## cubic Ca3NZn [Pm-3m], S dopant on a N site, 1 in 8
DFT-r2SCAN results
DOS near EF (about ±0.4 eV): 0.595 states/eV per atom

## Ti16Cu2Ag9 [Fmm2], middle pair
DFT-r2SCAN results
DOS near EF (about ±0.4 eV): 0.760 states/eV per atom
E(pair) − E(isolated defects): -0.139 eV

## orthorhombic AgS3Ta [Cmcm], Pt dopant on an Ag site, 1 in 6
DFT-HSE06 results
DOS near EF (about ±0.4 eV): 0.094 states/eV per atom

## tetragonal AuBa2Ca [P4/mmm], Zn dopant on an Au site, 1 in 8
DFT-PBEsol results
DOS near EF (about ±0.4 eV): 1.024 states/eV per atom